DFT (r2SCAN) gives Si-site Au impurity at the 90-degree Shockley partial dislocation in silicon (Si) (Fd-3m) (Burgers vector 1/6⟨112⟩, line along ⟨110⟩, glide plane (111), core structure: glide set, with the double-period reconstruction, one defect per 15.4 Å of line) a d_NN(Au), bulk, q = 0 of 2.42 Å, a q_Löwdin(Au), bulk, defect charge 0 of 0.69 e, a Hirshfeld μ(Au), bulk site, charge state 0 of 0.56 Bohr magnetons and a relaxation volume Ω_rel in the bulk for charge state 0 of 3.2 Å³.